Within PET-OMat-S (machine-learned potential), ZrCoAuIn (space group P4mm) is found to have a bulk modulus of 95 GPa.

8H-zinc(II) sulfide (+2% biaxial strain in the (0001) plane) was studied in PBEsol+D3(BJ), where its harmonic average of the effective mass of holes over crystal directions equals 0.375 mₑ. As measured, unstrained ZnS (phase not stated) has a hole mass of 0.58 m_e (300 K, zincblende and wurtzite not distinguished).

Within DFT (PBEsol), ZrMoSi (space group P-62m) (at 3 GPa) is found to have a cell volume per atom of 16.2 Å³/atom.

Within PET-MAD-S 1.6 (machine-learned potential), Ba₂SrTi₃O₉ (space group Pm) (+1.6% biaxial strain in the (001) plane, other dimensions held) is found to have an E(ε) − E(0) of 5.862 meV per atom and a mean in-plane stress σ_∥ (positive = tensile) of 4.412 GPa.

A sheet of cobalt dichloride was studied in r2SCAN meta-GGA, where its ionization energy equals 6.91 eV.

Within PET-MAD-S 1.6 (machine-learned potential), Sc₂GaN₃ (space group P3m1) (P3m1 order with 17% unlike pairs) is found to have a formation energy from the elements of -1.47 eV per atom.

Within r2SCAN meta-GGA, KLaTi₂O₆ (space group Pmm2) (+1.8% shear strain between [001] and [010]) is found to have a calculated E_g^dir of 2.612 eV.

PdNi₆ (space group Immm) (+0.8% biaxial strain in the (010) plane) was studied in DFT (PBEsol), where its longest Ni–neighbour distance in the first coordination sphere equals 2.837 Å and its lattice strain Δd/d_0 of the (010) planes equals -1.071 %.

ordered Cs₀.₅Rb₀.₅I (space group P4/mmm) was studied in AM05 (remark: doubtful), where its harmonic average of the effective mass of holes over crystal directions equals 1.218 mₑ.

ordered Zr₀.₅Hf₀.₅O₂ (space group P-4m2) (at 3 GPa) was studied in HSE06@PBE, where its calculated energy band gap equals 6.29 eV.

WReO₆ (space group P4/mmm) was studied in DFT (PBE), where its density of states within about 0.2 eV of the Fermi energy equals 0.171 states/eV per atom.

antimony sulfobromide (space group Pnma) (-2% biaxial strain in the (010) plane) was studied in PBE+D3(BJ), where its longest Sb–neighbour distance in the first coordination sphere equals 2.944 Å and its lattice strain Δd/d_0 of the (010) planes equals 1.046 %.